Computed values

compound  symmetry  case  theory  remark  result
NbIr  P4/mmm  Pd substituting for Ir, 1 in 16  SevenNet-0 (machine-learned potential)  -  substitution energy 0.67 eV
Fe₇InC₂  Fm3̄m  -  HSE  -  volume 12.0 Å³/atom
Th₂S₂SeH₂  -  two-dimensional crystal  HISS  -  electron affinity 4.12 eV
Ta5Ti6NbAl12  I4/mmm  -  HSE  -  density of states within about 0.4 eV of the Fermi level 0.464 states/eV per atom
ThPt4Ge12  Im-3  Zn substituting for Pt, 1 in 8  optB88-vdW  doubtful: it includes the strain energy of another functional's geometry  substitution energy 1.74 eV
YZr₁₁  P6/mmm  neutral vacant Zr site (next to 12 Zr), 36-atom simulation cell, Zr-rich chemical potentials  HSE  doubtful: it includes the strain energy of another functional's geometry  formation energy 1.18 eV
PdNi₂Au₃Sn₆  P3̄m1  -  GGA-PBEsol  -  lowest optical phonon at the zone centre (negative if imaginary) 40.88 cm⁻¹
V₂MnBr₆  C2/m  neutral vacant Br site (next to 3 V), simulation box of 27 atoms  HSE  not the ground state  calculated widest gap near the Fermi level 2.115 eV; calculated gap between filled and empty levels 2.115 eV; net spin moment of the cell 34 μB; largest spin moment on one atom 4.669 μB